Compound  Symmetry  Case  Theory  Surface formation energy [J/m²]
CaLaCo₄Ge₄  #123  (001) face  r²SCAN  1.09